Simulation summary

With DFT-LDA, we obtain for the V_Ge^{0} defect (next to 1 C) in Ge3Si3C2 (R3m) (32-atom simulation cell) a density of states N(E) averaged over approximately EF ± 0.4 eV of 0.167 states/eV per atom.
Calculations on TiNbRu2 (P4/mmm) with GGA-PBE yield a volume of 15 Å3/atom.
Calculations on a Mg3NiC4(010) slab (Immm) (t_film = 4.3 Å) with SevenNet-0 (machine-learned potential) yield a surface energy per unit area of 0.9 J m-2.
Calculations on an atomically thin sheet of Sn2S3Se (Cm) (3-layer) with optB86b-vdW yield a calculated Eg^dir of 0.956 eV.
Calculations on an atomically thin sheet of TiCrBr6 with DFT-LDA yield a WF of 5.3 eV.
With GGA-PBEsol, we obtain for RuNbO4 (Cmmm) a density of states N(E) averaged over approximately EF ± 0.2 eV of 0.688 states/eV per atom.
With GGA-PBE, we obtain for a FeCo4(100) slab (C2/m) (t_film = 7.1 Å) (remark: doubtful: it includes the strain energy of another functional's geometry) a surface energy per unit area of 2.8 J m-2.
With GGA-PBEsol, we obtain for a GaAl4P3As2(11-20) slab (R3m) (t_film = 5.9 Å) an ionization potential (IP) of 5.4 eV.
Measurements on HfO2 (phase not stated) find an electron affinity of 2.7 eV. Calculations on the (100) surface of HfO2 (P42/nmc) (7.1 Å film) with r2SCAN meta-GGA yield an E_vac − E_CBM of 1.8 eV.
Calculations on a RbBSe3(001) slab (P2_1/c) (t_film = 11.9 Å) with r2SCAN meta-GGA yield a calculated Eg^dir of 1.889 eV.
With DFT-LDA, we obtain for LaY3Sc4O12 (Pm) (remark: doubtful: it includes the strain energy of another functional's geometry) a formation enthalpy of -3.9 eV atom⁻¹.
With HSE06@PBE, we obtain for a 2H-AlP(11-20) slab (t_film = 3.9 Å) an E_vac − E_CBM of 3.5 eV.
Calculations on a PtCu4(10-11) slab (R-3m) (t_film = 9.1 Å) with GGA-PBEsol yield a WF of 4.9 eV.
With MACE-MPA-0 (machine-learned potential), we obtain for a neutral N vacancy (next to 4 Al and 2 Sc) in ScAlN2 (P4/mmm) (32-atom cell, from the pure elements) a formation enthalpy of 1.4 eV.
In the lab, VC (Fm-3m) shows a mean surface energy of 1.35 J/m². Calculations on a VC(11-20) slab (P-6m2) (t_film = 8.4 Å) with r2SCAN meta-GGA (remark: doubtful: it includes the strain energy of another functional's geometry) yield a surface energy per unit area of 2.9 J m-2.
Calculations on Cs2Pb2I5Br (I4/mmm) with r2SCAN meta-GGA yield a me* of 0.18 m₀.
Experiment gives SiO2 (amorphous) an ionisation energy of 9.4 eV. Calculations on a SiO2(100) slab (P2_1) (t_film = 4.4 Å) with HSE06@PBE yield an ionization potential (IP) of 9.7 eV.
With GFN1-xTB (tight binding), we obtain for Bi substituting for Se (site 1 of 4) in TiMoS2Se2 (P3m1) (1 in 12) a density of states N(E) averaged over approximately EF ± 0.4 eV of 0.499 states/eV per atom.
Calculations on the V_S^{0} defect in a sheet of WSSe (36-atom simulation cell) with HSEsol yield a calculated largest Eg near the Fermi energy of 1.879 eV and a calculated highest occupied to lowest unoccupied eigenvalue gap of 1.879 eV.
With MACE-MPA-0 (machine-learned potential), we obtain for BeCoNiGe (F-43m) a volume of 10 Å3/atom.
With PBEsol+D3(BJ), we obtain for an AgCu4Al5(010) slab (Cm) (t_film = 6.1 Å) (remark: doubtful: it includes the strain energy of another functional's geometry) a surface energy per unit area of 2.0 J m-2.
Calculations on the (0001) surface of α-Ti (P63/mmc) (20.9 Å film) with GGA-PBE yield a density of states N(E) averaged over approximately EF ± 0.2 eV of 1.376 states/eV per atom.
With GGA-PBEsol, we obtain for Zr2TiSi3O12 (P2) a calculated energy band gap of 4.2 eV.
With DFT-LDA, we obtain for a CoNi2Al3(010) slab (P2_1/m) (t_film = 8.0 Å) (remark: doubtful: it includes the strain energy of another functional's geometry) a surface energy per unit area of 2.1 J m-2.